{"compound": "rutile O2Sn", "space_group": "P4_2/mnm", "system": "Ni_{Sn} center, charge -1, spin 3/2, about D2h symmetry", "method": "DFT-HSE06", "remark": "the ground state is unsure", "sum of Ni atomic spin populations [electrons]": 2.21, "sum of O atomic spin populations [electrons]": 0.78, "sum of Sn atomic spin populations [electrons]": 0.01}
{"compound": "monoclinic O2Zr", "space_group": "P2_1/c", "system": "Ni_{Zr} center, defect charge +1, electron spin 1/2, point symmetry ~C1", "method": "PBEsol on HSE06 geometries", "remark": "a lower, rearranged state exists", "sum of Ni atomic spin populations [electrons]": 0.03, "sum of O atomic spin populations [electrons]": 1.01, "sum of Zr atomic spin populations [electrons]": -0.03}